Simulation summary

PBEsol predicts that monoclinic ScPd₆Ga₂ (C2/m, no. 12) has a mean density of states in a window of roughly ±0.2 eV centred on E_F of 0.424 states/eV per atom. r2SCAN gives the (112̄0) surface plane of hexagonal Sc₂InSe (P6₃/mmc, no. 194) (film 7.3 angstroms in thickness) a mean density of states in a window of roughly ±0.2 eV centred on E_F of 0.763 states/eV per atom. r2SCAN gives the (112̄0) surface plane of rhombohedral MgVN₂ (R3̄m, no. 166) (film 5.8 angstroms in thickness) a mean density of states in a window of roughly ±0.2 eV centred on E_F of 0.211 states/eV per atom, a spin polarisation near the Fermi level of 97.85 % and a maximum local spin moment of 0.870 μ_B. r2SCAN+SOC gives the (110) surface of Ta2VW3 (P4/mmm) (6.7 Å film) a mean density of states in a window of roughly ±0.2 eV centred on E_F of 0.989 states/eV per atom. PBEsol predicts that the (11-20) surface of LaNiSi2 (R-3m) (5.9 Å film) (remark: doubtful) has a mean density of states in a window of roughly ±0.2 eV centred on E_F of 0.512 states/eV per atom. r2SCAN+SOC predicts that the (101) surface plane of tetragonal CaRhSi (P4/nmm, no. 129) (film 14.0 angstroms in thickness) has a mean density of states in a window of roughly ±0.2 eV centred on E_F of 0.539 states/eV per atom. r2SCAN gives the (100) surface plane of tetragonal Ti₄NbN₄ (I4/m, no. 87) (film 6.7 angstroms in thickness) a mean density of states in a window of roughly ±0.2 eV centred on E_F of 0.599 states/eV per atom. vdW-DF2 gives hexagonal SrCuAs (P6̄m2, no. 187) a mean density of states in a window of roughly ±0.2 eV centred on E_F of 0.216 states/eV per atom and an average Fermi velocity of 3.237 10⁵ m/s.